Computed values

[LDA (VWN)] SrPdAg4 [P-6m2]: density of states within about 0.2 eV of the Fermi level = 0.286 states/eV per atom